crystal; symmetry; case; theory; remark; result
Hf2O(PO4)2; Cmce; neutral P vacancy, at the P-rich extreme; r²SCAN; -; formation energy E_f 12.69 eV
Ba2Mg3F10; C2/m; interstitial H, in the growth that favours it most; r²SCAN with HSE06 band edges; -; defect formation energy E^f for a mid-gap Fermi level 1.18 eV
ZrPt; Cmcm; (010) surface, ending in Zr over Pt; r²SCAN; -; perpendicular relaxation of the outermost zirconium atoms away from the slab's central plane -0.11 Å
Ba3Sc2O7; I4/mmm; (001) surface, ending in O over Ba; r²SCAN; -; directionally averaged tensile surface stress 1.1 N/m
SrNb4O6; P4/mmm; Nb and Sr on each other's sites, charge: 0; r²SCAN; ends as another defect, in which an exchanged atom lies far from the site that it was given; energy cost of swapping two nearby atoms 4.74 eV
Ag6Mo10O33; P-1; Cl on O's site, site 2i at 0.04 0.62 0.63; r²SCAN with HSE06 band edges; -; "E(+/0) - E_VBM 1.62 eV; E_CBM - E(+/0) 1.49 eV; E(0/−) - E_VBM 2.72 eV; E_CBM - E(0/−) 0.40 eV"
BS; P-3m1; -; r²SCAN+rVV10; -; "energy above the ground-state hull 0.0 meV atom⁻¹; atomization energy per atom 5.17 eV per atom; crystal density 2.56 g cm⁻³"
Ba2GeTe2Se2; P21/m; Fe on Ge's site, in the growth that favours it most; r²SCAN+rVV10 with HSE06 band edges; -; defect formation energy E^f for a mid-gap Fermi level 0.17 eV
Au2Se; P4/nmm; -; r²SCAN+rVV10; -; "E_exf per unit area 25.3 meV/Å²; exfoliation energy E_exf 137 meV atom⁻¹; monolayer E_vac − E_VBM 4.95 eV; χ (monolayer) 4.05 eV"
InAsSe3; Cmc21; As vacancy, in the growth regime where the defect forms most readily; r²SCAN+rVV10 with HSE06 band edges; further charges may be stable; defect formation energy E^f for a mid-gap Fermi level 0.83 eV
tetragonal Ba2MgSi2O7; -; neutral Mg vacancy, at the Mg-rich extreme; r²SCAN; -; formation energy E_f 10.36 eV
rock-salt KCl; -; neutral Cl vacancy, q=0, unpaired electrons: 1; r²SCAN; this method missed its lab check; formation energy referenced to half an isolated Cl2 molecule 4.89 eV
Sc7V9O24; P1; (010) slab, terminated by Sc over V2O5, from the bulk band edges; HSE06; -; E_vac − E_VBM 4.51 eV
CuIrSiS4; Imma; (101) slab, terminated by Cu over 3 S, from the bulk band edges; HSE06; -; E_vac − E_CBM 4.51 eV
Y2Co(SO4)2(TeO3)2; P-1; neutral Y vacancy, at the Y-rich extreme; r²SCAN+U; -; ΔM_net 3 μB
ordered Ba0.5Ca0.5Te2; P4/nbm; N substitutional on Te, in the growth regime where the defect forms most readily; r²SCAN+rVV10 with HSE06 band edges; -; "formation energy in the 0 charge state with the Fermi level at the valence band maximum 4.00 eV; formation energy in the -1 charge state with the Fermi level at the valence band maximum 4.03 eV"